First-principles data

reaction 4 RuAl(s) + Ru(acac)3(g) → 2 Al2O3(s) + 5 Ru(s) + 39/4 C(s) + 21/4 CH4(g), acac: acetylacetonate by r2SCAN+rVV10//rev-vdW-DF2 (remark: this method missed its lab check, putting depositions too far uphill) => electronic reaction energy ΔE_r -20.81 eV, Gibbs reaction energy at 200 °C, all gases at 1 bar each -22.72 eV, Gibbs reaction energy at 300 °C, all gases at 1 bar each -23.04 eV, Gibbs reaction energy at 400 °C, all gases at 1 bar each -23.33 eV